Calculated properties

At the PBEsol level, a scandium atom occupying a germanium lattice site (ScGe) (7-fold site) in Pt3Ge2 (Cmcm) (1 in every 12 substituted) shows a density of states within about 0.4 eV of the Fermi level of 0.387 states/eV per atom.
At the PET-MAD-S 1.6 (machine-learned potential) level, YAu4Zn3 (R-3m) shows a bulk modulus of 98 GPa.
According to HSE06, a neutral aluminum vacancy (VAl) (next to 6 Ag and 6 Al) in Ag3Cu2Al3 (P3m1) (32-atom supercell, elemental reference states) (remark: doubtful: it includes the strain energy of another functional's geometry) has a formation energy of 0.53 eV.
According to HSE06, O substituting for P (site 3 of 6) in Ga3AlP3As (Pmm2) (1 in 12) has a substitution energy of 0.06 eV.
According to PBEsol, Au4GeO4 (P42/n) has an elastic constant C44 of 6.12 GPa, a highest zone-centre vibration of the computed cell of 702.2 cm⁻¹, a Poisson's ratio (Hill average) of 0.455 and a longitudinal speed of sound in a polycrystal of 2.922 km/s.
At the PBEsol level, the (001) surface of rutile TiO2 (P42/mnm) (4.4 Å film) shows an electron affinity of 4.02 eV. In the lab, TiO2 (rutile, P42/mnm) shows an electron affinity of 4 eV.
According to r2SCAN, a (101) film of Y4ZnAl (about 10 Å thick) has a work function of 2.91 eV.
According to N12, Y6Al2C(111) (Fm-3m) (22.1 Å thick layer) has a theoretical band gap of 0.00 eV.
According to r2SCAN, a cobalt atom occupying an aluminum lattice site (CoAl) in Hf5Al2N3 (R-3m) (1 in every 8 substituted) has a density of states within about 0.4 eV of the Fermi level of 0.336 states/eV per atom, a spin polarisation near the Fermi level of 2.77 %, a net spin moment of the cell of 2.267 μB and a largest spin moment on one atom of 1.997 μB.
At the HSE06 level, YSeF(11-20) (P63/mmc) (9.9 Å thick layer) shows a mean distance to the nearest neighbour of 2.402 Å, a distance between the film's outermost nuclei of 10.29 Å and a shortest distance between two atoms of 1.978 Å.
At the r2SCAN level, Pb substituting for Si (site 8 of 8) in Si4CGe3 (Pmm2) (12.5% Pb) shows a density of states within about 0.4 eV of the Fermi level of 0.121 states/eV per atom.
According to HSE06, Fe2Ni3Cu(101) (P4/mmm) (12.1 Å thick layer) (remark: doubtful: it includes the strain energy of another functional's geometry) has a surface energy of 1.84 J/m².
According to HSE06, a neutral copper vacancy (VCu) (site 3 of 3) in Sr2LaCu9 (C2/m) (36-atom supercell, elemental reference states) (remark: doubtful: it includes the strain energy of another functional's geometry) has a formation energy of 0.83 eV.
According to LDA, the (11-20) surface of BaAu3Si (R3m) (16.9 Å film) (remark: doubtful: it includes the strain energy of another functional's geometry) has a surface energy of 1.26 J/m².
According to PBEsol, a neutral francium vacancy (VFr) in Fr2NaTlF6 (Fm-3m) (40-atom supercell) has a theoretical widest gap near the Fermi level of 3.700 eV.
At the r2SCAN level, Ca2AgCu2(100) (C2/c) (14.2 Å thick layer) shows a density of states within about 0.2 eV of the Fermi level of 0.457 states/eV per atom.
According to r2SCAN+rVV10, a 2D slab of In2ZrSe3 (P21/m) (1 ML) has a formation energy of -0.89 eV per atom.
At the PET-OMat-S (machine-learned potential) level, Y4SiPTe2 (P2/m) shows a bulk modulus of 65 GPa.
According to OFR2, Pd4AuSn(100) (C2/m) (16.7 Å thick layer) has a work function of 4.47 eV.
At the r2SCAN+rVV10+SOC level, BaIr2As2(100) (I4/mmm) (8.1 Å thick layer) shows a density of states within about 0.2 eV of the Fermi level of 0.329 states/eV per atom.
At the rev-vdW-DF2 level, In3GaSe2S2 (Pm) shows a formation energy of -0.55 eV per atom.
At the HSEsol level, HfRuPdGa(100) (I-4m2) (6.3 Å thick layer) shows a theoretical band gap of 0.00 eV.
According to GAM, Ag2Ga2SSe3 (C2) (remark: doubtful: it includes the strain energy of another functional's geometry) has a formation energy of -0.41 eV per atom.
At the HSE06 level, Ti4RuAlN2(11-20) (P-6m2) (7.3 Å thick layer) (remark: doubtful: it includes the strain energy of another functional's geometry) shows a surface energy of 2.45 J/m².